DFT results

[r2SCAN+SOC] SnZnAu2Sr (I-4m2, tetragonal), neutral zinc vacancy (VZn), supercell size: 25 atoms: density of electronic states g(E) within roughly 0.4 eV on either side of the Fermi level = 0.448 states/eV per atom
[PET-OMat-S (machine-learned potential)] Ni2Mo (P6/mmm, hexagonal), (11-20) face, 10.1 Å thick film: E_surf = 2.39 J m-2
[evGW0@r2SCAN] ordered Cd0.5Hg0.5S0.5Se0.5 (Pm, monoclinic) (remark: doubtful: the k-mesh, or the interpolation on it, may be too coarse): theoretical largest Eg near the Fermi energy = 0.423 eV, theoretical HOMO-LUMO energy gap ΔEHL = 0.423 eV
[MS0] AuPtTi6 (Pm-3, cubic), neutral gold vacancy (VAu), vs. pure elements, 32 atoms/cell (remark: doubtful: it includes the strain energy of another functional's geometry): ΔEf = 4.84 eV
[DFT-HSE06] MnTl2GeCl6 (R-3, rhombohedral), (10-10) face, 8.3 Å thick film (remark: not the ground state): valence band maximum below the vacuum level = 6.81 eV
[DFT-HSE06] PtTa (P4/mmm, tetragonal), (101) face, 18.4 Å thick film: workfunction = 4.91 eV
[DFT-PBEsol] Hg2CdSeTe2 (C2, monoclinic), gallium on the mercury site (GaHg) (next to 2 Se and 2 Te), 1-in-10 replacement: lattice parameter a = 6.388 angstrom, lattice constant b = 18.94 angstrom, unit-cell edge length c = 4.476 angstrom, mean distance between the dopant and its 4 nearest neighbours = 2.586 angstrom, relative change in volume per atom = -0.697 %
[DFT-HSE06] chalcopyrite cadmium tin diarsenide (I-42d, tetragonal), zirconium on the tin site (ZrSn), 1-in-8 replacement (remark: doubtful: it includes the strain energy of another functional's geometry): substitution energy = -0.86 eV